Task: estimate the MVS result for sulvanite VCu$_3$S$_4$ in P$\bar{4}$3m, cubic.
Answer: CBM effective mass 1.84 mₑ

Task: estimate the DFT (PBEsol) result for K$_2$RbCsCl$_4$ in P2/m, monoclinic.
Answer: CBM effective mass 0.42 mₑ

Q: What does LAK give for HfLa$_2$SrO$_6$ in R$\bar{3}$, rhombohedral?
A: The CBM effective mass is 0.61 mₑ.

Task: estimate the DFT (r2SCAN) result for BiCo$_2$AsS$_2$ in P2$_1$, monoclinic (at the lattice parameters of Ir$_2$BiAsS$_2$) (remark: doubtful).
Answer: CBM effective mass 1.95 mₑ

Q: What does mBJ give for Ti$_3$Sr$_2$BaO$_9$ in P$\bar{3}$m1, trigonal?
A: The CBM effective mass is 0.80 mₑ.

Task: estimate the DFT (LDA) result for AlAgBaF$_6$ in P312, trigonal.
Answer: CBM effective mass 0.60 mₑ

Q: What does DFT (r2SCAN) give for InPO in C2/m, monoclinic?
A: The CBM effective mass is 0.25 mₑ.

Q: What does DFT (r2SCAN) give for RbSbF$_4$ in C2, monoclinic (at the lattice parameters of CsSbF$_4$)?
A: The CBM effective mass is 1.50 mₑ.